Computed values

r2SCAN ΔSCF on r2SCAN+rVV10 geometries run on bare C54-TiSi2(001), O atom (bonded to H and O, and to Ti of the surface) of intact adsorbed H2O2, coverage 0.64 per nm² (remark: not checked against measurements; the thin slab distorts; the surface is metastable, as it has a lower form; at best metastable, as a reacted form is lower) finished: O 1s core-level shift relative to O bonded to H and O in gas-phase H₂O₂ (adsorbate-free surface's work function added) = -3.94 eV, initial-state part of the O 1s shift (relative to O bonded to H and O in gaseous H2O2, after adding the adsorbate-free surface's work function) = 1.24 eV, final-state (screening) part of the O 1s shift (relative to O bonded to H and O in gaseous H2O2, after adding the adsorbate-free surface's work function) = -5.18 eV
ωB97M(2)//PBE0-D3(BJ) run on gas-phase reaction Ta(vinyl)F4 → TaHF4 + C2H2 (remark: not checked against measurements) finished: reaction enthalpy change, ΔH_rxn (298 K) = 191.5 kJ/mol
ωB97M-V/C-PCM//B3LYP-D4 run on hydrolytic cleavage by H₃O⁺(aq) of the Si–O bond in Si(CH₃)₃-OSi(CH₃)₃, with 3 extra water molecules treated explicitly, 1 mol L⁻¹ etchant, direct pathway involving no adduct (remark: this method missed its lab check; probably too high, as the hydronium must stay beside the bond) finished: Gibbs free energy of the reactant complex relative to the separated reactants at 25 °C = 38.2 kJ/mol, Gibbs free energy of the product complex relative to the separated reactants at 25 °C = 49.0 kJ/mol
r2SCAN+rVV10 run on GaEt3 adsorbed on bare α-quartz SiO2(0001), closed by siloxane bridges, coverage 0.70 per nm², intact finished: closest-contact distance between adsorbate Ga and surface O atoms not bonded to each other = 2.87 angstrom
rev-vdW-DF2 run on PtSi(111) slab [Pnma], outer planes as cut: Si/Pt/Si/Si at depths of 0.0/0.3/0.4/0.5 Å, axes: 5.7 × 3.6 × 6.0 Å (remark: not checked against measurements) finished: work function = 5.0 eV [expt.: PtSi (Pnma): work function 4.97 eV]
RPBE run on interstitial H at the coincidence interface of Al3Sc(111) with Ti-terminated TiN(111), one solute atom per 0.87 nm², matched at 1:4 surface cells, rotated by 0°, TiN strained by -3.4% and -3.4% (remark: the same calculation in r2SCAN missed its lab check; an idealized interface, with no sites tried inside the TiN; the conductor would break within itself first) finished: free-surface minus interface segregation energy per solute atom (Rice-Wang, negative = embrittling), with the solute on the TiN fracture surface = -0.66 eV
RPBE ΔSCF on r2SCAN+rVV10 geometries run on pristine (010) facet of Pnma NiSi (smallest lattice constant b), C atom (in CH3AlCl; bonded to 3 H and Al) of reacted AlMe2Cl (split into CH3AlCl (on Ni and Si) and CH3 (on Si)), surface concentration Γ = 0.89 nm⁻² (remark: not checked against measurements; the thin slab distorts; the surface is metastable, as it has a lower form; other products may be lower) finished: C 1s binding energy shift relative to C bonded to 3 H and Al in gas-phase AlMe2Cl, with the work function of the adsorbate-free surface added = -1.89 eV
DFT (r2SCAN) run on a-InGaZnO (In:Ga:Zn = 3:2:1), O atom (bonded to 2 In and 2 Ga; 3.98 Å from the defect) at an O vacancy holding one H (charge -1; as H on metal; the missing O was bonded to 3 In and 1 Ga; nearest metals Ga at 1.6 Å, In at 1.7 Å, In at 2.3 Å, In at 2.5 Å and Ga at 3.7 Å) (remark: such values missed their lab check; a learned potential made the glass; it may ionize in a larger cell; metals trap two of the electrons, and in HSE06 such forms are almost never as stable as charge +1) finished: C_Q(¹⁷O) = 2.72 MHz, asymmetry parameter of the nuclear quadrupole interaction = 0.53
rev-vdW-DF2 run on bare (111)-oriented copper surface, ordered monolayer of the thiol C8H18S (R-SH → RS* + ½ H2, R = octyl) (remark: not checked against measurements; without the metal adatoms that real thiolates bind; a small difference, which magnifies errors) finished: ΔE per added molecule (3.64 → 4.55 molecules/nm², ΔE < 0 favorable) = -1.6 eV, ΔE per added molecule (4.55 → 5.21 molecules/nm², ΔE < 0 favorable) = -1.5 eV
hybrid DFT (HSE06) run on InGaZnO4 [P2/m], Tc on Ga's site, with its cations ordered, in its lowest form at each charge (remark: the supercell may bias an open shell's anisotropy; not checked against measurements) finished: hydrostatic strain-induced shift in formation energy for charge state q = 0 at ΔV/V = -1.5% = 112 meV, hydrostatic strain-induced shift in formation energy for charge state q = 0 at ΔV/V = +1.5% = -111 meV, formation enthalpy change of the defect in charge state 0 with -2% equibiaxial strain in the (001) plane = 225 meV, formation enthalpy change of the defect in charge state 0 with +2% equibiaxial strain in the (001) plane = -177 meV, ΔE^f (q = 0, σ ∥ [100], ε = -1%) = -3 meV, ΔE^f (q = 0, σ ∥ [100], ε = +1%) = 1 meV
rev-vdW-DF2 run on adsorbed Ag monomer on clean θ-TaN(0001) (Ta-terminated) (remark: the same calculation in r2SCAN+rVV10 missed its lab check on metal adatoms) finished: adatom adsorption energy E_ads (gas-phase atom as zero, negative if bound) = -3.148 eV
DFT-PBEsol run on wurtzite-type GaN containing Ti at 12.5% of cation sites and charge-balancing cation vacancies at 4.17% of cation sites, no applied stress, one SQS realization with cell contents Ga₄₀Ti₆N₄₈, uniformly poled (one domain) (remark: not checked against measurements) finished: piezoelectric tensor element e33 = 0.94 C/m2, piezoelectric tensor element e31 = -0.33 C/m2, piezoelectric tensor element e15 = -0.23 C/m2, thin-film piezoelectric stress constant e31,f (clamped) = -0.63 C/m2